Crystal  Symmetry  Case  Theory  Remark  Result  observed
ordered Ge0.5Si0.5O2  Cmmm, No. 65  (010) surface, 12.3 Å thick film  r2SCAN  -  ionization potential 8.13 eV  -
ordered Pt2Si0.5Ge0.5  I41/amd, No. 141  -  PBEsol  -  DOS within ~0.4 eV of EF 0.271 states/eV per atom; Pt2Si–Pt2Ge mixing energy (I4/mmm endmembers as reference) 7.846 meV atom⁻¹  -
CoNi4  C2/m  (001) surface, 10.5 Å film  PBEsol  -  surface energy γ 2.74 J/m2  -
ordered In0.4Al0.6As  I-4m2, No. 119  -  PBEsol  -  volume per atom 24.9 Å³/atom  -
ordered W0.25Mo0.75S0.25Se1.75  P3m1, No. 156  Bi on the Se site (BiSe) (site 1 of 7), 1 of 21 replaced  PET-OMat-S+D3(BJ) (machine-learned potential)  -  substitutional energy 1.74 eV  -
C3NbTa2  R32, No. 155  -  PET-MAD-S 1.6 (machine-learned potential)  -  highest zone-center phonon frequency of the computed cell 559.6 cm^-1; NbC–TaC mixing energy (P-6m2 endmembers as reference) -11.78 meV atom⁻¹  -
Ge  Ia-3, No. 206  substitutional Ga (GaGe), 1 of 32 replaced  GFN1-xTB (tight binding)  -  DOS within ~0.4 eV of EF 0.216 states/eV per atom  -
GeSi5W3  C2, No. 5  (001) surface, 13.3 Å thick film  PBEsol  -  WF 4.39 eV  -
ordered In0.25Ga0.25Al0.5N  Pm, No. 6  -  HSE06@PBE  -  computed widest band gap in the vicinity of the Fermi level 2.867 eV; computed E_gap (HOMO-LUMO) 2.867 eV  -
ordered Ta0.5Nb0.5As0.5P0.5  Imm2, No. 44  -  PBEsol  -  DOS within ~0.2 eV of EF 0.163 states/eV per atom; avg. Fermi velocity vF 3.514 10⁵ m/s  -
FeMnP2Te6  R3, No. 146  -  LDA  doubtful  D(EF) 0.908 states/eV per atom; spin polarisation near the Fermi level -21.73 %; maximum site-projected spin moment 2.628 μB  -
AgBa2Sb  Fm-3m, No. 225  (110) surface, 11.8 Å thick film  HSE06@PBE  -  electron affinity χ 2.47 eV  -
Al3AsP2  P3m1, No. 156  -  PBE  -  volume per atom 21.8 Å³/atom  -
TiWAl4  Amm2  neutral W-on-Ti antisite, 36-atom cell  r2SCAN  -  DOS within ~0.4 eV of EF 0.553 states/eV per atom  -
ordered In0.5Ga0.5Se  R3m, No. 160  -  LDA  doubtful: the gap is so narrow that the bands may be inverted  effective mass of electrons 0.06 m_e  -
BiBrCdO2  P21/m, No. 11  (010) surface, 6.3 Å thick film  PBE  -  ionization potential 5.83 eV  -
SSeSn  P3m1, No. 156  2D sheet, layer count 1  LDA  doubtful  electron affinity χ 5.58 eV  -
MnP-type NiSi  Pnma, No. 62  (001) surface, 8.3 Å thick film  PBE  -  DOS within ~0.2 eV of EF 0.435 states/eV per atom  -
Li5O5Sb  C2/m, No. 12  neutral Li monovacancy (VLi) (site 1 of 3), supercell of 44 atoms  r²SCANh  -  computed widest band gap in the vicinity of the Fermi level 4.266 eV; computed E_gap (HOMO-LUMO) 0.000 eV  -
ordered BiSbS1.5Te1.5  Cm, No. 8  -  PBE+D3(BJ)  -  ΔHf -0.25 eV atom⁻¹  -
Mg2Zn  P-62m, No. 189  (10-10) surface, 13.9 Å thick film  WC  -  DOS within ~0.2 eV of EF 0.379 states/eV per atom  -
orthorhombic NiGe  Pnma  (001) surface, 11.5 Å film  PBEsol  -  surface energy γ 1.65 J/m2  -
C3Nb2Ta  P2/m, No. 10  Bi on the Ta site (BiTa), 1 of 4 replaced  PBEsol  -  substitutional energy 7.42 eV  -
alpha-SnO  P4/nmm  sheet, 4 layers  rev-vdW-DF2  -  ionization potential 4.45 eV  SnO (P4/nmm): ionisation energy = 4.65 eV (film, p-type, measured in air, photoelectron spectroscopy in air)